Calculated properties

[SevenNet-0+D3(BJ) (machine-learned potential)] MoSeTe (space group R3m), sheet, 2 layers: cleavage energy = 0.58 J/m²
[PBE] LaAgO₂ (space group #194), (112̄0) surface plane, 3.8 Å slab: ionization energy = 4.72 eV